DFT results

| Compound | Symmetry | System | Method | Remark | Result |
|---|---|---|---|---|---|
| RuSbS | P2<sub>1</sub>/c | - | PBEsol | - | volume per atom 18.1 Å3/atom |
| Al<sub>6</sub>GaP<sub>7</sub> | Cm | V<sub>Al</sub> (q = 0) defect (site 5 of 6), 42-atom cell | LDA | doubtful: the moment doesn't fit the electron count, so bands are partly filled on this k-mesh | cell spin magnetic moment 0.561 Bohr magnetons; highest spin moment of any atom 0.109 Bohr magnetons |